LDA predicts that a neutral As vacancy (V_As) (site 2 of 3) in In3GaPAs3 [Pm, monoclinic] (32-atom host supercell) has a calculated widest gap near the Fermi level of 0.541 eV and a calculated gap between filled and empty levels of 0.000 eV. HSE gives a neutral As vacancy (V_As) in GaAs [Cmc2_1, orthorhombic] (biaxially strained by +1% in the (10-10) plane, cell of 32 atoms) a calculated gap between filled and empty levels of 0.000 eV.